First-principles data

| formula | case | theory | remark | result |
|---|---|---|---|---|
| a-Si3N4 with F and NH (rearranged) plus 3.4 adsorbed HF per nm² | 1.16 nm² surface cell | r2SCAN+rVV10 | a rebuilt layer, which a real surface needn't reach; one patch of a glass that a learned potential made | ⟨q_Bader⟩ before modification, lifted surface Si bonded to 1 added F 3.24 e; Bader charge after modification (mean), lifted surface Si bonded to 1 added F 3.31 e; mean interatomic distance r(Si–N) in the unmodified structure for back bonds that remain intact when surface Si binds 1 added F and is lifted 1.744 Å; Si–N bond length following modification, averaged over the intact back bonds of raised surface Si bonded to 1 added F 1.706 Å |
| (111) surface of cubic bixbyite Y2O3, initially clean, following adsorption of 0.5 HBr nm⁻² | 1.94 nm² surface cell | r2SCAN+rVV10 | - | initial-state mean Bader charge of the surface yttrium atoms that go on to bond 1 added Br 2.18 e; mean net atomic charge (Bader) after modification, surface Y with 1 added Br neighbors 2.21 e; d_bb(Y–O), mean over intact back bonds, before modification, surface Y bonded to 1 added Br 2.231 Å; mean d(Y–O) of intact back bonds, post-modification, surface Y with 1 added Br 2.263 Å |